According to PBEsol on HSE06 geometries, the point defect La_Zr in zircon-type ZrSiO₄ (charge state 0, total spin 1/2, approximate point group C1) (remark: the defect's images may have set the spin's place) has a net spin on all the La atoms of 0.01 electrons, a net spin on all the O atoms of 1.02 electrons, a net spin on all the Si atoms of -0.01 electrons and a net spin on all the Zr atoms of -0.02 electrons.